Calculated properties

detailed balance with unit sticking on r2SCAN+rVV10//rev-vdW-DF2 predicts that SiHF3/C49-TiSi2(021) (Si-terminated, a < c < b) (remark: the same calculation in rev-vdW-DF2 missed its lab check on binding energies) has a log10 of the desorption rate constant in s⁻¹ (200 °C) of 13.2, a log10 of the desorption rate constant in s⁻¹ (300 °C) of 13.4 and a log10 of the desorption rate constant in s⁻¹ (400 °C) of 13.5.

LAK + Boltzmann transport with a constant mean free path predicts that rocksalt hafnium(IV) carbide (relaxed using the r2SCAN functional) (remark: the same calculation in r2SCAN missed its lab check; the mean Hall coefficient's sign depends on the scattering that is assumed) has an ordinary weak-field Hall coefficient at 295 K (negative if electron-like) of -4.59 ×10⁻¹⁰ m³/C.

PBEsol ΔSCF on r2SCAN+rVV10 geometries gives a surface Ga atom (bonded to 3 O, and to C of the adsorbate; 1.1 Å below the adsorbate-free surface's top heavy atom) beside intact adsorbed CF2 on amorphous InGaZnO4 bearing 6.9 OH groups per square nanometer (adsorption density 0.86 nm⁻²) (remark: its lab check passed, but had no case like this; one small patch, and a learned potential made the glass; the surface is metastable, as it has a lower form; its calibration, in a metal, may not carry over; a bond of the surface opens) a core-level Ga 2p3/2 binding energy (from the vacuum level of the adsorbate-free surface, calibrated to one measured line) of 1121.90 eV.

rev-vdW-DF2 predicts that a 5-layer stack of BN in Ab Bc Cb Ba Ab stacking (site letters run upward through the stack, cations lowercase and anions uppercase) (remark: not checked against measurements) has a mean electrostatic potential at layer 2's atoms minus layer 1's (from the bottom) of 161.0 mV, a mean electrostatic potential at layer 3's atoms minus layer 2's (from the bottom) of 8.1 mV, a mean electrostatic potential at layer 4's atoms minus layer 3's (from the bottom) of 134.9 mV and a mean electrostatic potential at layer 5's atoms minus layer 4's (from the bottom) of -24.2 mV.

scalar-relativistic Hartree-Fock gives an isolated system of one neutral boron atom and one neutral antimony atom (lowest state found, E(AB) − E(A) − E(B)) (remark: not checked against measurements) an interaction energy (1.5 Å apart) of 5.948 eV, an interaction energy (1.6 Å apart) of 3.159 eV, an interaction energy (1.8 Å apart) of 0.166 eV and an interaction energy (2 Å apart) of -0.719 eV.

r2SCAN+rVV10 predicts that the reaction Ru(tmm)(CO)3 → C7H5O3Ru* + H* (by C-H scission; Ru(tmm)(CO)3 = tricarbonyl(trimethylenemethane)ruthenium) on disordered RuO2 layer on Ru(0001), with 3.8 OH per nm² (a model of ruthenium's native oxide) (1.57 nm² periodic slab model) (remark: one patch of a glass that a learned potential made) has a length of the new H-O bond in the product of 1.00 Å.

r²SCAN gives Bi_Si-H_i in diamond cubic elemental silicon (ground-state structure at each charge state q) a relaxation volume (charge 0) of 17.2 Å³, a slope of the formation energy with tensile biaxial strain in the (001) plane (charge 0) of -131 meV/%, a slope of the formation energy with tensile strain under uniaxial stress along [110] (charge 0, minimum over orientations) of -69 meV/% and a slope of the formation energy with tensile strain under uniaxial stress along [110] (charge 0, maximum over orientations) of -55 meV/%.

harmonic transition-state theory on rev-vdW-DF2 gives SiCl3CH3(ads) → SiCl2CH3(ads) + Cl(ads) on the Cu(111) surface (remark: this method missed its lab check on barriers) a log10 of the forward rate constant in s⁻¹ (200 °C) of 3.7, a log10 of the forward rate constant in s⁻¹ (300 °C) of 5.3, a log10 of the forward rate constant in s⁻¹ (400 °C) of 6.4, a log10 of the backward rate constant in s⁻¹ (300 °C, per site at unit coverages) of 0.6 and a log10 of the reaction probability per collision from the gas (300 °C) of -7.5.

DD-r2SCAN predicts that Mg_Si-H_i in alpha-quartz silicon(IV) oxide (total spin moment of 1 μB in the 0 charge state and 0 μB in the -1 charge state) (remark: such values missed their lab check) has an emission width at 0 K (electron capture at charge 0) of 0.67 eV and an emission width at 0 K (hole capture at charge -1) of 0.62 eV.

HISS + transition-state theory with r2SCAN prefactors gives V_O in amorphous Ga-Zn-O (Ga:Zn = 1:5 at. ratio) (N = 150 atoms, sample 2) (remark: a learned potential made the glass; not checked against measurements) a log10 of the defect's diffusivity in cm²/s (charge +2, at 100 °C) of -26.0, a log10 of the defect's diffusivity in cm²/s (charge +2, at 200 °C) of -20.7, a log10 of the defect's diffusivity in cm²/s (charge +2, at 300 °C) of -17.3 and a log10 of the defect's diffusivity in cm²/s (charge +2, at 400 °C) of -14.8.

RPBE//r2SCAN+rVV10 predicts that the reaction CH3O3S* → CH3O2S* + O* at a full inhibitor layer of methanesulfonic acid (bound by MeSO3H → CH3SO3* + ½ H2; 5.7 per nm²) on bare Ru(0001) slab (1.57 nm² periodic slab model) (remark: r2SCAN+rVV10 missed its lab check on layers' densities and losses) has an activation barrier of 1.60 eV.

HSE06 on r2SCAN geometries gives an H atom (of a hydroxyl; nearest O at 0.985 and 1.73 Å; its O has Zn at 1.98 Å (which has 5 O), In at 2.06 Å (5 O)) at interstitial H (charge +1; as a hydroxyl; nearest metals Zn at 2.5 Å, In at 2.5 Å, In at 2.6 Å, Ga at 2.7 Å and In at 3.1 Å) in amorphous In-Ga-Zn-O (In:Ga:Zn = 2:1:1) (remark: such values missed their lab check, which had only other elements; a learned potential made the glass) a quadrupole coupling C_Q of ²H of 0.226 MHz and a field-gradient asymmetry η of 0.10.

r2SCAN+rVV10 gives the reaction Si-O + NH3 → Si-NH2 + H-O of one molecule with one Si-O bond in amorphous SiO2 network averaging 1/6 OH group per Si atom (model stoichiometry Si36O75H6) (after reaction at a typical 1.62 Å bond between the Si under attack (4 O neighbors) and the leaving O (2 Si neighbors, bond angle 137°)) (remark: the glass is a bond-switching model) a distance from the attacked Si to the leaving O of 3.25 Å, a distance from the attacked Si to the molecule's N of 1.71 Å, a distance from the molecule's N to the transferred H of 1.84 Å and a distance from the leaving O to the transferred H of 0.98 Å.

r2SCAN ΔSCF on r2SCAN+rVV10 geometries predicts that a surface Co atom (bonded to 9 Co, and to 2 Si of the adsorbate; 0.1 Å above the adsorbate-free surface's top heavy atom) beside reacted Si2Cl6 (split into Cl3Si2 (on Co) and 3 × Cl (on Co)) on Co(0001) (clean surface) (adsorption density 1.19 nm⁻²) (remark: its lab check passed, but had no case like this; other products may be lower; about the mean of a spin-split line) has a core-level Co 2p3/2 binding-energy shift (relative to the substrate's own line) of -0.03 eV, an initial-state part of the Co 2p3/2 shift (relative to the substrate's own line) of -0.14 eV and a final-state (screening) part of the Co 2p3/2 shift (relative to the substrate's own line) of 0.11 eV.

r2SCAN+rVV10 predicts that non-polar orthorhombic (Pbcn) HfO2 with Nd on 6.25% of the cation sites and compensating vacancies on 1.56% of the O sites (stress-free, one quasi-random Hf30Nd2O63 cell) (remark: not checked against measurements) has an energy relative to the polar Pca21 phase of 81.7 meV per formula unit.

r2SCAN+rVV10 predicts that one CH4 molecule in organosilicate glass (SiCOH) with 25% of its bridges as Si-CH2-Si (Si32C16O48H32 model) (at the bottleneck of one cell, ring of 10 Si, 3 C and 7 O atoms, centered 1.65 Å from the nearest atom of the unperturbed glass, shortest contact H–H 1.86 Å) (remark: not checked against measurements; the glass is a bond-switching model) has a barrier to permeation (highest point of the easiest path through the glass, relative to the free gas) of 1.30 eV, a barrier to diffusion (highest point of the easiest path through the glass, relative to the lowest site) of 1.65 eV and a zero-point correction to the barrier to permeation of 0.12 eV.